| formula | system | theory | remark | net s spin on the atom (in its PAW sphere) [electrons] | net p spin on the atom (in its PAW sphere) [electrons] | net d spin on the atom (in its PAW sphere) [electrons] |
|---|---|---|---|---|---|---|
| amorphous InGaZnO4 | In atom (neighbours O at 2.04, 2.14, 2.19 and 2.19 Å; nearest metal Zn at 3.13 Å; 1.96 Å from the defect) with the most spin in its sphere at an O vacancy (charge +1; the missing O was bonded to 3 In and 1 Zn; nearest metals Zn at 1.8 Å, In at 2.0 Å, In at 2.3 Å, In at 2.5 Å and Ga at 3.6 Å) | LAK on r2SCAN geometries | a learned potential made the glass; this form is never the stable one in HSE06 | 0.033 | 0.039 | 0.012 |